| Formula | Space group | System | Functional | Remark | Result |
|---|---|---|---|---|---|
| Cu1 Ni2 Sn1 | #40 | biaxially strained by +1% in the (001) plane, cell otherwise fixed | DFT-PBEsol | - | DOS near EF (about ±0.2 eV) 0.598 states/eV per atom; ΔE vs. the undeformed cell 2.937 meV atom⁻¹; mean in-plane stress σ∥ (positive = tensile) 3.639 GPa |
| Hf2Ag | I4/mmm | at 1.5 GPa | DFT-PBE | - | DOS near EF (about ±0.2 eV) 0.411 states/eV per atom; mean Fermi velocity ⟨vF⟩ 4.710 10⁵ m/s |
| Ag1 Cu1 In1 Ni3 | #187 | - | DFT (r2SCAN) | doubtful | DOS near EF (about ±0.2 eV) 0.606 states/eV per atom |
| NbTi3C4 | Pmmm | +1.2% biaxial strain in the (001) plane | DFT-PBE | doubtful: the k-mesh, or the interpolation on it, may be too coarse | DOS near EF (about ±0.2 eV) 0.248 states/eV per atom |
| Co2 Ge1 Pd2 Si5 | #99 | - | WC | - | DOS near EF (about ±0.2 eV) 0.523 states/eV per atom |
| Al3 Co1 Cu1 | #107 | under biaxial strain of +2% in the (001) plane | DFT-PBEsol | - | DOS near EF (about ±0.2 eV) 0.395 states/eV per atom; mean in-plane stress σ∥ (positive = tensile) 2.429 GPa |
| Au2 Ca1 In1 | #225 | cell parameters taken from YAu2In | DFT (r2SCAN) | - | DOS near EF (about ±0.2 eV) 0.348 states/eV per atom; mean Fermi velocity ⟨vF⟩ 10.45 10⁵ m/s |
| Ge1 Sn2 Ta3 | #156 | - | DFT-PBE | - | DOS near EF (about ±0.2 eV) 0.792 states/eV per atom |
| Sc1 Sn2 V1 | #31 | spin-paired calculation | DFT (r2SCAN) | - | DOS near EF (about ±0.2 eV) 0.767 states/eV per atom |
| Al1 Ga1 N1 Sb1 | #160 | pressure: 4 GPa | PBE+D3(BJ) | doubtful: the k-mesh, or the interpolation on it, may be too coarse | DOS near EF (about ±0.2 eV) 0.242 states/eV per atom; mean Fermi velocity ⟨vF⟩ 8.951 10⁵ m/s |
| Co1 Cu3 Sb2 | #99 | - | PW91 | doubtful | DOS near EF (about ±0.2 eV) 0.621 states/eV per atom |
| Au2 Cd1 Li4 Sn1 | #160 | - | revPBE | - | DOS near EF (about ±0.2 eV) 0.245 states/eV per atom |